First-principles data

Crystal; Symmetry; Case; experiment; Method; Result
hexagonal ScRuGe; P6̄2m; (101̄0) slab, film thickness 17.8 Å; -; LDA; vacuum work function 4.2 eV
SnS; Pnma; (010) surface, 6.0 Å film; bulk SnS (Pnma): band gap 1.08 eV (300 K, optical absorption); HSE06; theoretical bandgap 1.1 eV
FeAl6; Cmcm; neutral B interstitial, 28-atom cell, Al-rich; -; PBEsol; defect formation energy 1.5 eV
carobbiite (KF); -; (110) slab, film thickness 3.8 Å; KF (Fm-3m): ionisation energy 10.44 eV (photoelectric threshold); PBEsol; ionization potential 5.9 eV